Calculations on Ru [Fm-3m] (in tension along [211], other stresses relaxed) with DFT (r2SCAN) yield a minimum phonon frequency over q-points commensurate with a small supercell at a tensile strain of 5% (excluding acoustic modes at Γ, imaginary given as negative) of 0.37 THz.
With DLPNO-CCSD(T)/CBS//B3LYP-D4 plus ωB97M-V/SMD solvation, we obtain for the process HF + GeF2(OH)(SiH3) → GeF3(OH) + SiH4 in the aqueous phase (purely implicit solvation in pure water, undissociated molecules at 1 M) (remark: checked against only a few measurements; the continuum hydrates HF too weakly) a change in Gibbs energy on reaction at 25 °C of -9.1 kJ/mol.
With r2SCAN+rVV10, we obtain for a rearranged form of hydroxylated hexagonal La2O3(0001), with OH, after adsorbing 5.0 HCl per nm² (1.20 nm² cell) (remark: a rebuilt layer, which a real surface needn't reach) a back-bond scission count per cell of 20.
With optB88-vdW on rev-vdW-DF2 geometries, we obtain for an ordered monolayer of the carboxylic acid C12H22O2 (R-COOH → RCOO* + H*, R = undec-10-enyl, H* on a surface anion) on bare m-ZrO2(-111) surface (remark: this kind of calculation missed its lab check) a packing density with the lower energy per molecule (2.25 vs. 4.51) of 2.25 molecules/nm².
With DFT (r2SCAN), we obtain for N trapped at a vacancy of Ir in IrO2 [P42/mnm] (N next to 1 O, host O displaced off the lattice sites) (remark: not checked against measurements) a binding energy of interstitial nitrogen to the vacancy excluding ZPE (positive for attraction) of 2.78 eV and a ZPE-corrected binding energy of interstitial nitrogen to the vacancy (positive for attraction) of 2.76 eV.
Calculations on an O atom (neighbours Ga at 1.89 Å (which has 4 O), Ga at 1.89 Å (3 O), In at 2.18 Å (5 O); 2.8 Å from the defect) at interstitial H (charge -1; as H on metal; nearest metals Ga at 1.6 Å, Ga at 2.2 Å, Ga at 2.6 Å, In at 2.8 Å and Ga at 3.1 Å) in amorphous In-Ga-O with In:Ga = 1:2 with LAK ΔSCF on r2SCAN geometries (remark: not checked against measurements; a learned potential made the glass; usually not the lowest form at this charge; without the cell's charged background, about 0.2 eV higher per unit of positive charge) yield an O 1s chemical shift in binding energy, referenced to the average of all O sites in the defect-free film of -0.14 eV.
With harmonic transition-state theory on optB88-vdW//rev-vdW-DF2, we obtain for the elementary step HCOOH* → HCO* + OH* over Mo(321) in the presence of 3.0 preadsorbed (CH3)3CN species per nm² (1.67 nm² of surface per periodic cell) (remark: the same calculation in rev-vdW-DF2 missed its lab check on clean surfaces' barriers; the layer rearranges into a lower form than its reference; the layer has a lower arrangement that the search missed; counts from the reactant's rearranged layer; the top may be too high, as its layer is in a higher form than the reactant's; the search may have missed a lower arrangement of the layer) a log10 of the rate constant of the forward reaction in s⁻¹ at 200 °C of 9.7, a log10 of the rate constant of the forward reaction in s⁻¹ at 300 °C of 10.4 and a log10 of the rate constant of the forward reaction in s⁻¹ at 400 °C of 10.8.
Calculations on the reaction As-As + HCl → As-Cl + H-As of one molecule with one As-As bond in amorphous phase of As2Se3 (reacting bond 2.55 Å long, chosen for a low transition-state energy, attacked atom As bonded to 2 Se and 1 As, leaving atom As bonded to 1 Se and 2 As, angles 85° and 101° to the bond) with r2SCAN+rVV10 (remark: this method missed its lab check on reaction energies; a learned potential made the glass) yield a reaction energy relative to the gas-phase molecule and the pristine glass (negative = exothermic) of 0.03 eV.